First-principles data

Within r2SCANh, BaTa2O6 in P-31m is found to have a net magnetization of 0.00 μB per atom. Within r2SCAN+U, Bi7Cu16VO32 in C2 (remark: the magnetic order is undecided) is found to have a net magnetization of 0.11 μB per atom. Sr2La2CoFeO8 in Amm2 was studied in DFT (r2SCAN), where its net magnetization equals 0.00 μB per atom. Within r2SCAN+rVV10, P4O8 in C2/c is found to have a net magnetization of 0.00 μB per atom. Within r2SCAN+rVV10, La4Bi2Te in P4/mmm (remark: the magnetic order is undecided) is found to have a net magnetization of 0.08 μB per atom. Within DFT (r2SCAN), Ca3Pd4Si4N3 in I4/mmm is found to have a net magnetization of 0.00 μB per atom. Hf4C3 in C2/c was studied in DFT (r2SCAN), where its net magnetization equals 0.00 μB per atom. Within hybrid DFT (HSE06), SrFeTeO6 in C2 is found to have a net magnetization of 0.00 μB per atom. Within r2SCAN+rVV10, AuTaO3 in C2/m is found to have a net magnetization of 0.00 μB per atom. SrHf(PO4)2 in C2/m was studied in DFT (r2SCAN), where its net magnetization equals 0.00 μB per atom. Within DFT (r2SCAN), Fe6Ga2B in P4/mmm is found to have a net magnetization of 1.58 μB per atom. Within DFT (r2SCAN), YIrSi3 in I4mm is found to have a net magnetization of 0.00 μB per atom. Within DFT (r2SCAN), Ta2NbRu3 in Pmma is found to have a net magnetization of 0.00 μB per atom. Within DFT-PBEsol, Ti4GeSi3 in P21/m is found to have a net magnetization of 0.00 μB per atom. Pd4C in Pm-3m was studied in DFT (r2SCAN), where its net magnetization equals 0.00 μB per atom. Within HSEsol, Ba7SnAs16S32 in P1 is found to have a net magnetization of 0.00 μB per atom.